DFT results

Task: estimate the rev-vdW-DF2 result for CrNiCl3Br3 [R3].
Answer: net spin moment 0.25 Bohr magnetons per atom